Calculated properties

Task: estimate the HSE06 on r2SCAN geometries result for phosphorus on the carbon sublattice at the Si-core 30° Shockley partial dislocation in silicon carbide (SiC) (space group F-43m) (Burgers vector 1/6⟨112⟩, line along ⟨110⟩, glide plane (111), core structure: glide set, with its core atoms paired along the line, one defect per 12.3 Å of line) (remark: the same calculation in r2SCAN missed its lab check in Si).
Answer: segregation energy to the dislocation with E_F at VBM + 0.77 eV, sign chosen so that positive means attraction 0.97 eV and segregation energy to the dislocation with E_F at VBM + 2.23 eV, sign chosen so that positive means attraction 0.97 eV